| Crystal | Space group | System | Functional | Remark | Result |
|---|---|---|---|---|---|
| Pb$_{3}$GeSe$_{4}$ | I4/mmm | - | MACE-MPA-0 (machine-learned potential) | - | shear modulus (Hill average) 22.93 GPa; Young's modulus (Hill average) 59.21 GPa; elastic constant C11 109.2 GPa; elastic constant C12 16.38 GPa; elastic constant C13 16.34 GPa; elastic constant C33 108.8 GPa |
| Pb$_{2}$SnMgTe$_{4}$ | C2/m | - | GGA-PBEsol | - | volume 31.0 Å³ per atom |
| CCl$_{4}$ | C2/c | - | r²SCAN+D3(BJ) | - | calculated smallest direct gap 4.700 eV |
| Pt$_{3}$Cu$_{7}$ | Amm2 | - | MACE-MPA-0 (machine-learned potential) | - | volume 13.2 Å³ per atom |
| Ge$_{2}$Te$_{5}$ | C2/m | - | HLE17 | - | mean electron mass 0.09 electron masses |
| Rb4PtAs2 | R-3m | at 4.5 GPa | vdW-DF3-opt2 | - | volume 32.4 Å³ per atom |
| Ag$_{4}$CuCl$_{5}$ | R3m | - | MACE-MPA-0 (machine-learned potential) | without LO-TO splitting | top optical phonon 232 cm⁻¹ |
| Ag$_{6}$Pd | R$\bar{3}$ | - | HSE06 hybrid DFT | - | volume 17.3 Å³ per atom |
| GdCo$_{5}$ | P6/mmm | - | GGA-PBEsol | not the ground state | energy of formation -0.06 eV per atom |
| PdPtAgZn | I4/mmm | - | GGA-PBEsol | - | elastic constant C33 193.1 GPa; elastic constant C44 90.08 GPa; Poisson's ratio (Hill average) 0.375; longitudinal speed of sound in a polycrystal 4.238 km/s; transverse speed of sound in a polycrystal 1.895 km/s; elastic Debye temperature 259.7 K |
| Mn$_{3}$Fe$_{9}$Co$_{2}$Ni | Cm | - | r2SCAN meta-GGA | - | density of states within about 0.4 eV of the Fermi level 0.752 states/eV per atom; spin polarisation near the Fermi level -57.32 %; largest spin moment on one atom 3.468 μB |
| ordered LaNiSn$_{0.5}$Si$_{0.5}$As | P4mm | - | PET-OMat-S (machine-learned potential) | - | lowest optical phonon at the zone centre (negative if imaginary) 45.75 cm⁻¹ |
| XeC$_{2}$O$_{4}$F$_{2}$ | C2/m | - | rVV10 | - | shortest distance from O to its first shell of neighbours 1.173 Å; longest distance from O to its first shell of neighbours 1.173 Å |
| Sc$_{6}$S$_{2}$OSe$_{6}$ | Imm2 | (001)-plane biaxial strain: -2.4% | PET-MAD-S 1.6 (machine-learned potential) | - | energy relative to the unstrained cell 2.818 meV/atom; mean in-plane stress, positive in tension -0.592 GPa |
| ZrPtSi$_{3}$ | P2/m | - | GGA-PBEsol | - | elastic Debye temperature 396.4 K |
| ordered Ge$_{0.75}$Si$_{0.25}$ | P2$_{1}$/m | (001)-plane biaxial strain: -2% | r2SCAN meta-GGA | - | lattice constant a 6.395 Å; lattice constant b 3.873 Å; lattice constant c 6.893 Å; density 4.785 g/cm³; mean distance to the nearest neighbour 2.386 Å; shortest distance from Si to its first shell of neighbours 2.354 Å |
| Ba2AlBi5 | I4mm | - | GGA-PBEsol | without LO-TO splitting | top optical phonon 168 cm⁻¹ |
| Sn4Pb2S3Te3 | P3m1 | - | PBEsol0 | doubtful | calculated smallest direct gap 0.803 eV |
| ZrTa$_{2}$Fe$_{3}$ | P4/mmm | - | HSE06 hybrid DFT | - | density of states within about 0.2 eV of the Fermi level 0.547 states/eV per atom; spin polarisation near the Fermi level -7.20 %; largest spin moment on one atom 2.706 μB |
| In$_{3}$Y$_{4}$BN$_{8}$ | P3m1 | under an applied pressure of 2.5 GPa | HSE06 hybrid DFT | - | calculated smallest direct gap 1.123 eV |
| P$_{2}$S$_{2}$Se | Immm | - | DFT-LDA | - | energy of formation -0.10 eV per atom |
| C$_{6}$H$_{2}$F$_{4}$O$_{2}$ | P2$_{1}$/c | under an applied pressure of 1 GPa | mBEEF | doubtful | hole mass (harmonic mean over directions) 6.287 m_e |
| SbTeSe$_{4}$ | P2/m | - | rev-vdW-DF2 | - | density of states within about 0.4 eV of the Fermi level 0.367 states/eV per atom |
| ordered W$_{0.5}$Mo$_{0.5}$Se$_{0.25}$Te$_{1.75}$ | P3m1 | -1% axial strain in the [1$\bar{1}$00] direction | rev-vdW-DF2 | doubtful: two programs disagree under rev-vdW-DF2 | hole mass (harmonic mean over directions) 1.736 m_e |